Relaxed structures from a DFT study of these cases:
- trichloro(cyclopentadienyl)hafnium adsorbed on a full inhibitor layer of acetylacetone (enol) (bound by Hacac + OH* → C5H7O2* + H2O; 3.3 per nm²) on amorphous HfO2 with 6.7 OH per nm²
- the reaction [C5H7O2]* + HfCpCl3 → Cl* + [C5H7O2]Hf(C5H5)Cl2* (HfCpCl3 = trichloro(cyclopentadienyl)hafnium) at a full inhibitor layer of acetylacetone (enol) (bound by Hacac + OH* → C5H7O2* + H2O; 3.3 per nm²) on amorphous HfO2 with 6.7 OH per nm²
- the reaction O-H* + HfCpCl3 → O-Hf(C5H5)Cl2* + HCl (HfCpCl3 = trichloro(cyclopentadienyl)hafnium) at a full inhibitor layer of acetylacetone (enol) (bound by Hacac + OH* → C5H7O2* + H2O; 3.3 per nm²) on amorphous HfO2 with 6.7 OH per nm²
- the reaction O-H* + HfCpCl3 → O-HfCl3* + CpH (HfCpCl3 = trichloro(cyclopentadienyl)hafnium) at a full inhibitor layer of acetylacetone (enol) (bound by Hacac + OH* → C5H7O2* + H2O; 3.3 per nm²) on amorphous HfO2 with 6.7 OH per nm²
- trichloro(cyclopentadienyl)hafnium adsorbed on a full inhibitor layer of acetylacetone (enol) (bound by Hacac + OH* → C5H7O2* + H2O; 3.3 per nm²), less one molecule per cell, on amorphous HfO2 with 6.7 OH per nm²
- the reaction O-H* + HfCpCl3 → O-Hf(C5H5)Cl2* + HCl (HfCpCl3 = trichloro(cyclopentadienyl)hafnium) at a full inhibitor layer of acetylacetone (enol) (bound by Hacac + OH* → C5H7O2* + H2O; 3.3 per nm²), less one molecule per cell, on amorphous HfO2 with 6.7 OH per nm²
- the reaction [C5H7O2]* + HfCpCl3 → Cl* + [C5H7O2]Hf(C5H5)Cl2* (HfCpCl3 = trichloro(cyclopentadienyl)hafnium) at a full inhibitor layer of acetylacetone (enol) (bound by Hacac + OH* → C5H7O2* + H2O; 3.3 per nm²), less one molecule per cell, on amorphous HfO2 with 6.7 OH per nm²
- the reaction O-H* + HfCpCl3 → O-HfCl3* + CpH (HfCpCl3 = trichloro(cyclopentadienyl)hafnium) at a full inhibitor layer of acetylacetone (enol) (bound by Hacac + OH* → C5H7O2* + H2O; 3.3 per nm²), less one molecule per cell, on amorphous HfO2 with 6.7 OH per nm²

They can include metastable forms and reference structures, such as a clean host or a free molecule. Learned potentials proposed many of the starting structures, and made any amorphous part.

A slab (C25Cl3H43Hf29O67), relaxed in r2SCAN+rVV10 with the first 49 atoms held:
167
Lattice="11.0452 0 0 -0.3012 10.8186 0 0 0 32.5" pbc="T T F"
H 3.936 6.808 6
O 4.147 7.473 6.655
H 0.503 1.544 7.021
H 2.618 3.776 7.005
O 1.034 0.885 7.479
O 1.971 3.436 7.627
H 6.892 8.544 7.691
O 1.544 9.102 7.869
O 9.528 8.735 8.066
Hf 3.057 7.979 8.209
H 4.377 10.627 8.22
O 2.018 6.307 8.3
O 4.565 9.685 8.312
O 6.901 8.257 8.61
Hf -0.088 9.996 8.559
O 10.165 4.413 8.75
Hf 2.333 1.742 8.914
O 4.261 1.958 8.916
Hf 1.026 4.792 8.981
H 6.879 6.044 8.958
O 9.872 0.572 9.287
O 6.962 5.309 9.578
O 7.571 2.533 9.751
Hf 8.725 8.243 9.782
O 1.72 0.124 9.932
Hf 5.617 9.168 10.042
O 1.548 3.061 10.13
Hf 8.717 4.309 10.109
O 3.958 7.954 10.117
Hf 5.618 2.347 10.356
O 9.403 6.454 10.389
O 10.53 9.066 10.431
O 5.564 0.263 10.567
Hf 8.797 1.012 10.78
O 7.66 9.826 10.836
O 0.983 5.385 10.872
O 5.046 4.194 10.951
O 6.887 7.56 10.973
O 9.74 2.813 11.216
Hf 6.206 5.764 11.69
O 1.466 8.172 11.661
Hf 0.733 10.249 11.7
Hf -0.152 6.857 11.828
Hf 0.517 3.438 11.92
O 7.726 4.499 11.956
O 4.279 2.079 12.061
O 6.846 1.814 12.203
Hf 3.387 7.977 12.179
O 5.192 9.052 12.168
O 9.986 0.18 12.238
O 1.018 1.5 12.36
O 4.183 6.152 12.372
O 10.278 5.049 12.572
O 2.797 10.192 12.606
Hf 5.175 0.312 12.69
Hf 4.037 3.956 12.792
O 9.399 8.116 12.775
Hf 7.347 8.697 12.785
O 2.044 4.135 13.153
O 6.777 6.868 13.491
Hf 7.409 3.173 13.605
O 5.778 4.327 13.611
O 6.665 10.449 13.592
O 0.442 9.909 13.708
O 0.409 6.863 13.892
Hf 10.732 1.07 13.965
O -0.071 3.153 14.156
O 8.817 1.751 14.304
O 3.004 8.121 14.277
Hf 10.248 5.132 14.547
O 4.382 0.215 14.64
O 3.78 2.817 14.577
O 8.286 4.751 14.708
Hf 10.112 8.597 14.693
Hf 2.225 10.129 14.705
O 7.935 8.696 14.875
Hf 1.861 3.34 15.038
O 1.5 1.24 15.08
O 6.508 1.858 15.158
H 4.967 6.63 15.22
Hf 7.9 0.184 15.292
O 3.221 5.313 15.31
O 9.616 10.499 15.323
Hf 7.497 6.637 15.425
Hf 1.843 6.859 15.376
O 9.56 6.813 15.565
O 0.771 4.983 15.825
O 0.951 8.66 15.848
Hf 4.712 1.766 15.974
O 5.462 6.482 16.044
O 6.076 10.287 16.624
H 6.378 3.971 16.739
O 3.157 0.208 16.845
O 5.439 3.699 16.763
O 2.966 3.159 16.91
Hf 4.073 5.141 17.087
O 7.559 5.15 17.07
H 0.488 0.401 17.309
O 2.744 6.851 17.306
O 7.846 7.758 17.345
O 8.562 0.852 17.353
H 4.035 9.253 17.662
H 0.792 9.64 17.661
H 2.575 2.958 17.77
C 2.502 0.366 17.948
H 5.254 8.023 17.913
C 6.019 9.956 17.86
H 8.805 3.015 18.036
C 0.817 10.671 18.021
O 5.113 1.565 18.135
C 8.304 5.058 18.09
H 2.537 7.411 18.056
H 9.603 9.386 18.109
C 8.756 7.437 18.167
C 4.932 9.017 18.231
C 8.269 0.46 18.522
C 9.043 6.132 18.57
C 8.364 3.726 18.74
O 5.325 5.911 18.732
C 9.547 8.541 18.791
C 6.912 10.417 18.821
H 7.348 3.366 18.933
O 3.001 4.608 18.949
H 10.551 8.201 19.043
H 0.413 10.754 19.027
C 3.046 0.982 19.077
C 4.359 1.473 19.14
H 9.96 1.538 19.313
H 9.8 5.959 19.325
H 4.724 9.01 19.301
C 9.138 0.922 19.668
H 8.942 3.744 19.663
H 9.049 8.876 19.704
H 6.762 10.114 19.85
H 2.447 0.989 19.977
C 5.197 6.118 19.974
H 6.691 7.633 20.023
H 9.556 0.06 20.19
C 3.054 4.954 20.171
H 8.551 1.484 20.397
H 5.13 3.001 20.396
C 4.93 1.927 20.451
H 5.889 1.427 20.604
Cl 1.828 8.369 20.568
H 0.996 5.004 20.683
C 4.091 5.698 20.728
C 6.329 6.827 20.661
H 7.162 6.127 20.779
H 1.746 3.426 20.869
C 1.904 4.496 21.021
H 10.033 7.077 21.207
H 4.267 1.727 21.293
H 6.04 7.207 21.641
H 4.053 5.944 21.781
H 8.917 9.381 22.007
H 2.064 4.698 22.08
C 10.118 7.513 22.19
Cl 0.866 0.573 22.315
C 9.529 8.726 22.609
Hf 0.941 9.095 22.594
H 0.418 6.094 23.259
C -0.172 6.998 23.273
Cl 2.769 8.95 24.044
C 9.912 8.959 23.955
C 10.734 7.887 24.367
H 9.641 9.819 24.547
H 0.163 7.784 25.331

A slab (C25Cl3H43Hf29O67), relaxed in r2SCAN+rVV10 with the first 49 atoms held:
167
Lattice="11.0452 0 0 -0.3012 10.8186 0 0 0 32.5" pbc="T T F"
H 3.936 6.808 6
O 4.147 7.473 6.655
H 0.503 1.544 7.021
H 2.618 3.776 7.005
O 1.034 0.885 7.479
O 1.971 3.436 7.627
H 6.892 8.544 7.691
O 1.544 9.102 7.869
O 9.528 8.735 8.066
Hf 3.057 7.979 8.209
H 4.377 10.627 8.22
O 2.018 6.307 8.3
O 4.565 9.685 8.312
O 6.901 8.257 8.61
Hf -0.088 9.996 8.559
O 10.165 4.413 8.75
Hf 2.333 1.742 8.914
O 4.261 1.958 8.916
Hf 1.026 4.792 8.981
H 6.879 6.044 8.958
O 9.872 0.572 9.287
O 6.962 5.309 9.578
O 7.571 2.533 9.751
Hf 8.725 8.243 9.782
O 1.72 0.124 9.932
Hf 5.617 9.168 10.042
O 1.548 3.061 10.13
Hf 8.717 4.309 10.109
O 3.958 7.954 10.117
Hf 5.618 2.347 10.356
O 9.403 6.454 10.389
O 10.53 9.066 10.431
O 5.564 0.263 10.567
Hf 8.797 1.012 10.78
O 7.66 9.826 10.836
O 0.983 5.385 10.872
O 5.046 4.194 10.951
O 6.887 7.56 10.973
O 9.74 2.813 11.216
Hf 6.206 5.764 11.69
O 1.466 8.172 11.661
Hf 0.733 10.249 11.7
Hf -0.152 6.857 11.828
Hf 0.517 3.438 11.92
O 7.726 4.499 11.956
O 4.279 2.079 12.061
O 6.846 1.814 12.203
Hf 3.387 7.977 12.179
O 5.192 9.052 12.168
O 9.985 0.181 12.239
O 1.018 1.499 12.362
O 4.183 6.152 12.372
O 10.278 5.048 12.571
O 2.796 10.191 12.604
Hf 5.178 0.314 12.689
Hf 4.037 3.958 12.791
O 9.399 8.115 12.776
Hf 7.347 8.695 12.787
O 2.043 4.136 13.151
O 6.78 6.868 13.496
Hf 7.41 3.175 13.604
O 5.779 4.326 13.609
O 6.665 10.449 13.594
O 0.44 9.908 13.707
O 0.41 6.862 13.892
Hf 10.73 1.07 13.967
O -0.072 3.153 14.156
O 8.816 1.75 14.308
O 3.006 8.121 14.277
Hf 10.248 5.134 14.546
O 4.376 0.216 14.637
O 3.78 2.818 14.573
O 8.286 4.754 14.708
Hf 10.113 8.597 14.696
Hf 2.223 10.125 14.7
O 7.937 8.698 14.876
Hf 1.86 3.338 15.035
O 1.499 1.24 15.082
O 6.507 1.858 15.155
H 4.974 6.628 15.223
Hf 7.9 0.181 15.297
O 3.226 5.313 15.307
O 9.617 10.501 15.328
Hf 7.502 6.642 15.435
Hf 1.845 6.854 15.376
O 9.564 6.814 15.567
O 0.773 4.981 15.821
O 0.955 8.658 15.848
Hf 4.712 1.765 15.966
O 5.466 6.481 16.049
O 6.052 10.28 16.601
H 6.385 3.969 16.739
O 5.446 3.698 16.763
O 3.148 0.2 16.85
O 2.966 3.157 16.904
Hf 4.076 5.139 17.087
O 7.583 5.165 17.074
H 0.486 0.388 17.299
O 2.736 6.834 17.308
O 7.868 7.795 17.348
O 8.525 0.841 17.372
H 4.017 9.179 17.571
H 0.775 9.621 17.654
H 2.571 2.969 17.765
C 5.969 9.949 17.836
H 5.257 7.998 17.928
C 2.494 0.35 17.951
H 8.884 3.042 18.011
C 0.807 10.653 18.014
O 5.096 1.561 18.122
C 8.337 5.081 18.091
H 2.533 7.386 18.065
C 8.72 7.473 18.228
C 4.891 8.994 18.189
H 9.52 9.443 18.333
C 8.195 0.462 18.536
C 9.034 6.165 18.604
C 8.436 3.741 18.722
O 5.32 5.913 18.736
C 6.831 10.424 18.817
H 7.43 3.359 18.922
O 3.01 4.585 18.951
C 9.406 8.575 18.977
H 0.387 10.735 19.013
C 3.041 0.974 19.078
C 4.348 1.485 19.13
H 4.637 9.02 19.25
H 10.378 8.25 19.341
H 9.926 1.44 19.367
H 9.734 6.011 19.415
H 9.022 3.764 19.638
C 9.024 0.937 19.709
H 8.792 8.863 19.835
H 6.655 10.129 19.844
H 2.441 1 19.978
C 5.218 6.064 19.989
H 6.591 7.682 20.104
C 3.09 4.871 20.186
H 9.291 0.09 20.341
H 8.446 1.625 20.328
H 5.233 3.024 20.287
C 4.93 1.982 20.418
Cl 1.744 8.119 20.416
H 5.83 1.402 20.636
H 1.033 4.867 20.695
H 7.228 6.155 20.666
C 6.336 6.789 20.677
C 4.144 5.583 20.754
H 1.821 3.312 20.881
C 1.953 4.386 21.038
H 0.599 0.156 21.107
H 4.242 1.906 21.259
H 6.085 7.053 21.703
H 4.134 5.771 21.818
H 2.099 4.597 22.096
C 0.53 10.716 22.128
Cl 4.44 9.771 22.358
Hf 2.252 8.972 22.523
H 10.166 9.037 22.522
H 2.497 1.282 22.647
C 1.828 0.486 22.937
C -0.097 9.691 22.88
Cl 2.458 7.089 23.905
C 0.506 9.656 24.158
C 1.518 10.644 24.192
H 2.484 0.028 25.018
H 0.268 8.967 24.952

A slab (C25Cl3H43Hf29O67), relaxed in r2SCAN+rVV10 with the first 49 atoms held:
167
Lattice="11.0452 0 0 -0.3012 10.8186 0 0 0 32.5" pbc="T T F"
H 3.936 6.808 6
O 4.147 7.473 6.655
H 0.503 1.544 7.021
H 2.618 3.776 7.005
O 1.034 0.885 7.479
O 1.971 3.436 7.627
H 6.892 8.544 7.691
O 1.544 9.102 7.869
O 9.528 8.735 8.066
Hf 3.057 7.979 8.209
H 4.377 10.627 8.22
O 2.018 6.307 8.3
O 4.565 9.685 8.312
O 6.901 8.257 8.61
Hf -0.088 9.996 8.559
O 10.165 4.413 8.75
Hf 2.333 1.742 8.914
O 4.261 1.958 8.916
Hf 1.026 4.792 8.981
H 6.879 6.044 8.958
O 9.872 0.572 9.287
O 6.962 5.309 9.578
O 7.571 2.533 9.751
Hf 8.725 8.243 9.782
O 1.72 0.124 9.932
Hf 5.617 9.168 10.042
O 1.548 3.061 10.13
Hf 8.717 4.309 10.109
O 3.958 7.954 10.117
Hf 5.618 2.347 10.356
O 9.403 6.454 10.389
O 10.53 9.066 10.431
O 5.564 0.263 10.567
Hf 8.797 1.012 10.78
O 7.66 9.826 10.836
O 0.983 5.385 10.872
O 5.046 4.194 10.951
O 6.887 7.56 10.973
O 9.74 2.813 11.216
Hf 6.206 5.764 11.69
O 1.466 8.172 11.661
Hf 0.733 10.249 11.7
Hf -0.152 6.857 11.828
Hf 0.517 3.438 11.92
O 7.726 4.499 11.956
O 4.279 2.079 12.061
O 6.846 1.814 12.203
Hf 3.387 7.977 12.179
O 5.192 9.052 12.168
O 9.986 0.179 12.237
O 1.017 1.5 12.358
O 4.183 6.153 12.371
O 10.278 5.049 12.573
O 2.797 10.192 12.605
Hf 5.178 0.313 12.69
Hf 4.038 3.956 12.79
O 9.399 8.115 12.778
Hf 7.347 8.695 12.788
O 2.044 4.137 13.15
O 6.78 6.867 13.495
Hf 7.409 3.173 13.606
O 5.778 4.327 13.61
O 6.665 10.448 13.595
O 0.439 9.906 13.707
O 0.409 6.863 13.893
Hf 10.729 1.071 13.963
O -0.072 3.153 14.153
O 8.816 1.75 14.306
O 3.004 8.118 14.276
Hf 10.246 5.132 14.547
O 4.38 0.215 14.638
O 3.782 2.818 14.573
O 8.285 4.752 14.712
Hf 10.111 8.598 14.697
Hf 2.223 10.127 14.7
O 7.937 8.698 14.877
Hf 1.861 3.341 15.032
O 1.499 1.241 15.071
O 6.506 1.86 15.154
H 4.97 6.63 15.219
Hf 7.9 0.184 15.298
O 3.219 5.311 15.313
O 9.617 10.502 15.325
Hf 7.502 6.639 15.437
Hf 1.841 6.857 15.376
O 9.564 6.814 15.568
O 0.771 4.981 15.822
O 0.958 8.662 15.851
Hf 4.711 1.766 15.969
O 5.46 6.482 16.046
O 6.059 10.293 16.618
H 6.384 3.976 16.741
O 3.141 0.207 16.837
O 5.445 3.696 16.769
O 2.967 3.152 16.898
Hf 4.076 5.135 17.087
O 7.56 5.164 17.076
H 0.476 0.461 17.21
O 2.728 6.832 17.32
O 7.866 7.782 17.345
O 8.542 0.852 17.364
H 0.719 9.698 17.636
H 4.002 9.301 17.675
H 2.58 2.962 17.762
C 2.464 0.395 17.921
H 5.199 8.032 17.855
C 5.998 9.955 17.854
H 2.61 7.485 18.009
C 0.762 10.741 17.963
O 5.09 1.555 18.135
H 8.724 3.023 18.093
C 8.267 5.078 18.127
C 8.73 7.456 18.213
C 4.903 9.019 18.216
H 9.542 9.422 18.235
C 8.238 0.46 18.532
C 8.987 6.149 18.636
O 5.3 5.934 18.734
C 8.292 3.749 18.786
C 6.883 10.41 18.822
H 0.621 0.05 18.947
C 9.507 8.547 18.879
H 7.266 3.412 18.971
O 3.029 4.543 18.953
C 3.01 0.999 19.057
C 4.335 1.464 19.137
H 10.518 8.204 19.097
H 9.916 1.538 19.344
H 4.726 8.98 19.292
H 9.674 5.992 19.458
C 9.082 0.934 19.692
H 8.858 3.763 19.716
H 9.035 8.822 19.826
H 6.731 10.101 19.849
H 2.394 1.048 19.943
C 5.184 6.108 19.982
H 6.639 7.657 20.081
H 2.174 9.412 20.109
H 9.464 0.074 20.245
C 3.091 4.852 20.184
H 8.476 1.519 20.387
H 5.154 2.951 20.412
C 4.913 1.884 20.455
H 5.85 1.344 20.607
H 1.039 4.449 20.594
C 4.092 5.648 20.739
H 7.163 6.121 20.73
C 6.312 6.806 20.68
H 1.63 6.869 20.752
C 1.441 9.079 20.829
H 2.149 3.187 21.096
C 2.014 4.272 21.056
C 1.15 7.74 21.171
H 4.246 1.694 21.295
H 0.939 0.18 21.639
C 0.633 9.918 21.633
H 6.04 7.122 21.685
H 4.075 5.841 21.803
H 2.034 4.669 22.07
C 0.151 7.748 22.177
Cl 4.288 9.453 22.343
C -0.167 9.094 22.464
H 10.777 6.878 22.66
Hf 2.2 8.77 23.155
H 10.177 9.439 23.209
Cl 2.594 6.717 24.205
Cl 1.759 10.265 24.89

A slab (C20H38Hf28O67), relaxed in r2SCAN+rVV10 with the first 49 atoms held:
153
Lattice="11.0452 0 0 -0.3012 10.8186 0 0 0 30" pbc="T T F"
H 3.936 6.808 6
O 4.147 7.473 6.655
H 0.503 1.544 7.021
H 2.618 3.776 7.005
O 1.034 0.885 7.479
O 1.971 3.436 7.627
H 6.892 8.544 7.691
O 1.544 9.102 7.87
O 9.528 8.735 8.066
Hf 3.057 7.979 8.209
H 4.377 10.627 8.22
O 2.018 6.307 8.3
O 4.565 9.685 8.312
O 6.901 8.257 8.61
Hf -0.088 9.996 8.559
O 10.165 4.413 8.75
Hf 2.333 1.742 8.914
O 4.261 1.958 8.916
Hf 1.026 4.792 8.981
H 6.879 6.044 8.958
O 9.872 0.572 9.287
O 6.962 5.309 9.578
O 7.571 2.533 9.751
Hf 8.725 8.243 9.782
O 1.72 0.124 9.932
Hf 5.617 9.168 10.042
O 1.548 3.061 10.13
Hf 8.717 4.309 10.109
O 3.958 7.954 10.117
Hf 5.618 2.347 10.356
O 9.403 6.454 10.389
O 10.53 9.066 10.431
O 5.564 0.263 10.567
Hf 8.797 1.012 10.78
O 7.66 9.826 10.836
O 0.983 5.385 10.872
O 5.046 4.194 10.951
O 6.887 7.56 10.973
O 9.74 2.813 11.216
Hf 6.206 5.764 11.69
O 1.466 8.172 11.661
Hf 0.733 10.249 11.7
Hf -0.152 6.857 11.828
Hf 0.517 3.438 11.92
O 7.726 4.499 11.956
O 4.279 2.079 12.061
O 6.846 1.814 12.203
Hf 3.387 7.977 12.179
O 5.192 9.052 12.168
O 9.99 0.18 12.235
O 1.021 1.501 12.36
O 4.182 6.152 12.367
O 10.279 5.048 12.576
O 2.799 10.193 12.606
Hf 5.174 0.312 12.69
Hf 4.037 3.958 12.79
O 9.398 8.114 12.777
Hf 7.346 8.694 12.787
O 2.043 4.135 13.15
O 6.78 6.867 13.496
Hf 7.408 3.176 13.602
O 5.778 4.329 13.606
O 6.665 10.448 13.593
O 0.441 9.907 13.706
O 0.406 6.864 13.891
Hf 10.732 1.069 13.963
O -0.07 3.151 14.158
O 8.818 1.753 14.295
O 3.01 8.118 14.274
O 4.381 0.21 14.645
O 3.781 2.813 14.567
Hf 10.248 5.131 14.552
O 8.285 4.755 14.715
Hf 10.11 8.596 14.697
Hf 2.22 10.127 14.707
O 7.936 8.695 14.877
Hf 1.862 3.334 15.033
O 1.502 1.234 15.081
O 6.508 1.863 15.153
Hf 7.904 0.19 15.29
O 3.22 5.312 15.3
H 4.962 6.714 15.258
O 9.617 10.5 15.319
Hf 7.505 6.642 15.437
Hf 1.843 6.861 15.369
O 9.569 6.812 15.576
O 0.777 4.982 15.824
O 0.956 8.663 15.841
Hf 4.711 1.764 15.968
O 5.465 6.507 16.064
O 6.088 10.31 16.631
O 5.438 3.707 16.749
H 6.375 3.99 16.709
O 3.15 0.192 16.855
O 2.977 3.136 16.892
Hf 4.067 5.14 17.07
O 7.534 5.171 17.078
H 0.475 0.306 17.345
O 8.577 0.887 17.34
O 2.77 6.883 17.282
O 7.896 7.796 17.352
H 4.073 9.263 17.659
H 0.826 9.568 17.706
H 2.574 2.95 17.75
C 6.043 9.985 17.871
C 2.5 0.34 17.96
H 2.629 7.494 18.005
H 5.292 8.043 17.959
O 5.097 1.577 18.133
C 0.83 10.603 18.054
H 8.666 3.057 18.227
C 8.132 5.082 18.194
C 4.959 9.043 18.248
C 8.685 7.444 18.278
H 9.577 9.378 18.3
C 8.295 0.496 18.512
C 8.093 3.749 18.846
O 5.251 5.886 18.786
C 8.827 6.14 18.757
C 6.939 10.453 18.823
H 7.069 3.366 18.854
O 2.901 4.625 18.872
C 9.515 8.504 18.94
C 3.033 0.988 19.079
C 4.335 1.509 19.134
H 10.517 8.118 19.136
H 0.433 10.689 19.062
H 9.973 1.601 19.287
H 4.737 9.063 19.315
H 9.43 5.971 19.639
C 9.171 0.964 19.651
H 8.503 3.772 19.855
H 9.074 8.793 19.898
H 6.802 10.149 19.853
H 2.43 1.008 19.976
C 2.786 5.141 20.028
C 4.983 6.22 19.977
H 6.592 7.61 20.127
H 9.602 0.103 20.163
H 0.676 5.118 20.187
H 5.078 3.103 20.318
H 8.579 1.51 20.387
C 4.885 2.032 20.429
H 5.845 1.549 20.622
C 3.751 5.966 20.606
H 1.461 3.692 20.838
C 1.535 4.781 20.773
C 6.082 6.882 20.757
H 6.826 6.125 21.02
H 4.212 1.873 21.271
H 3.598 6.322 21.614
H 5.714 7.349 21.669
H 1.495 5.212 21.771

A slab (C25Cl3H43Hf29O67), relaxed in r2SCAN+rVV10 with the first 49 atoms held:
167
Lattice="11.0452 0 0 -0.3012 10.8186 0 0 0 32.5" pbc="T T F"
H 3.936 6.808 6
O 4.147 7.473 6.655
H 0.503 1.544 7.021
H 2.618 3.776 7.005
O 1.034 0.885 7.479
O 1.971 3.436 7.627
H 6.892 8.544 7.691
O 1.544 9.102 7.869
O 9.528 8.735 8.066
Hf 3.057 7.979 8.209
H 4.377 10.627 8.22
O 2.018 6.307 8.3
O 4.565 9.685 8.312
O 6.901 8.257 8.61
Hf -0.088 9.996 8.559
O 10.165 4.413 8.75
Hf 2.333 1.742 8.914
O 4.261 1.958 8.916
Hf 1.026 4.792 8.981
H 6.879 6.044 8.958
O 9.872 0.572 9.287
O 6.962 5.309 9.578
O 7.571 2.533 9.751
Hf 8.725 8.243 9.782
O 1.72 0.124 9.932
Hf 5.617 9.168 10.042
O 1.548 3.061 10.13
Hf 8.717 4.309 10.109
O 3.958 7.954 10.117
Hf 5.618 2.347 10.356
O 9.403 6.454 10.389
O 10.53 9.066 10.431
O 5.564 0.263 10.567
Hf 8.797 1.012 10.78
O 7.66 9.826 10.836
O 0.983 5.385 10.872
O 5.046 4.194 10.951
O 6.887 7.56 10.973
O 9.74 2.813 11.216
Hf 6.206 5.764 11.69
O 1.466 8.172 11.661
Hf 0.733 10.249 11.7
Hf -0.152 6.857 11.828
Hf 0.517 3.438 11.92
O 7.726 4.499 11.956
O 4.279 2.079 12.061
O 6.846 1.814 12.203
Hf 3.387 7.977 12.179
O 5.192 9.052 12.168
O 10.008 0.162 12.205
O 1.029 1.504 12.368
O 4.163 6.143 12.376
O 10.27 5.037 12.591
O 2.812 10.175 12.614
Hf 5.195 0.323 12.687
Hf 3.989 3.953 12.742
O 9.389 8.114 12.752
Hf 7.341 8.695 12.782
O 2.019 4.164 13.175
O 6.795 6.851 13.478
Hf 7.39 3.195 13.639
O 5.727 4.344 13.638
O 6.646 10.444 13.613
O 0.458 9.858 13.692
Hf 10.698 1.032 13.933
O 0.413 6.871 13.867
O 8.792 1.757 14.22
O 10.944 3.107 14.189
O 3.063 8.099 14.297
O 4.363 0.336 14.602
O 3.719 2.937 14.552
Hf 10.312 5.121 14.555
Hf 10.114 8.578 14.668
Hf 2.258 10.142 14.695
O 8.312 4.741 14.802
O 7.947 8.675 14.847
O 1.485 1.1 15.037
Hf 1.809 3.148 15.07
O 6.471 1.954 15.198
O 9.59 10.478 15.241
Hf 7.898 0.247 15.289
Hf 7.528 6.702 15.413
Hf 1.855 6.949 15.441
H 5.272 4.322 15.644
O 9.601 6.794 15.553
H 4.888 7.478 15.551
O 1.006 4.988 15.688
O 0.947 8.639 15.866
Hf 4.623 1.852 16.012
O 5.553 7.052 16.111
O 4.974 4.041 16.531
O 3.39 0.057 16.818
O 3.138 6.454 16.817
O 6.362 10.353 16.799
O 2.644 2.64 16.884
O 8.852 1.117 17.096
H 8.582 3.358 17.191
O 7.056 5.635 17.241
O 8.217 7.968 17.372
H 2.805 3.354 17.534
H 0.585 10.456 17.604
Hf 4.766 5.782 17.675
C 2.915 0.056 18.027
O 5.321 1.755 18.028
C 8.038 5.193 18.004
C 8.155 3.735 18.127
H 4.716 9.033 18.104
H 1.514 9.062 18.101
C 6.54 10.134 18.056
H 7.183 3.253 18.22
C 8.811 0.754 18.307
C 8.901 7.458 18.289
C 1.365 10.125 18.295
C 8.934 6.062 18.564
H 9.963 9.268 18.593
H 10.59 1.887 18.703
O 3.314 4.405 18.669
H 6.158 8.195 18.688
C 5.628 9.15 18.682
C 7.537 10.712 18.822
H 8.818 3.464 18.942
C 3.546 0.654 19.105
C 4.779 1.307 19.086
C 9.76 8.348 19.131
C 9.892 1.242 19.234
H 9.693 5.681 19.236
H 1.053 10.257 19.328
O 5.806 4.837 19.421
O 4.19 6.903 19.372
H 10.687 7.849 19.412
H 10.433 0.387 19.642
H 1.933 2.382 19.696
H 1.001 3.874 19.709
H 5.393 9.385 19.719
C 3.098 4.116 19.879
H 7.585 10.451 19.871
H 3.13 0.443 20.075
H 9.464 1.768 20.09
H 9.232 8.593 20.059
H 6.419 2.034 20.248
C 1.842 3.36 20.173
C 5.519 1.443 20.379
C 5.408 4.576 20.58
H 5.806 0.455 20.743
C 4.021 4.442 20.91
H 4.879 1.876 21.149
Hf 3.421 6.996 21.06
H 1.659 3.239 21.238
H 7.237 3.721 21.222
Cl 1.148 6.295 21.19
Cl 2.916 9.279 21.501
C 6.464 4.375 21.624
H 6.929 5.341 21.827
H 3.785 4.092 21.909
H 9.161 10.733 22.075
H 7.407 8.77 22.319
C 8.185 10.795 22.538
H 6.076 3.97 22.556
C 7.294 9.79 22.659
H 5.164 10.156 22.837
Cl 4.897 6.884 22.931
C 7.944 1.178 23.161
H 8.46 2.127 23.216
C 6.098 10.289 23.4
C 6.725 0.902 23.668
H 6.078 1.582 24.203
H 5.938 9.722 24.326
